DFT results

1. Ba2AgAuPb12 (space group I4/mmm, no. 139): BEEF-vdW (remark: doubtful: it includes the strain energy of another functional's geometry) enthalpy of mixing ΔH_mix from the P4/mmm end members BaAgPb6 and BaAuPb6 -0.332 meV per atom